Simulation summary

Crystal & Symmetry & Case & Theory & Transverse speed of sound in a polycrystal [km/s] & Elastic Debye temperature [K] \\
\hline
HfTiAsSb & P3m1 & P3m1 order with 38% unlike pairs & PET-OMAD-S (machine-learned potential) & 2.473 & 303.0 \\
AsNO & #24 & - & HSE06 & 2.880 & 383.9 \\
Ir3CuAl4 & #139 & I4/mmm order with 50% unlike pairs & SevenNet-0 (machine-learned potential) & 1.437 & 203.3 \\
HgZn2Te3 & #8 & Cm order & PET-OMat-S (machine-learned potential) & 1.678 & 176.0 \\